DFT results

lithium hexafluoromanganate(IV) (Li₂MnF₆) (space group P4₂/mnm); DFT-PBE; largest spin moment on one atom: 2.693 μB